tin monocarbide (P3m1, #156) / HSE06 hybrid DFT / theoretical lowest direct bandgap 1.688 eV / hole effective mass m_h* harmonically averaged over directions 0.257 m₀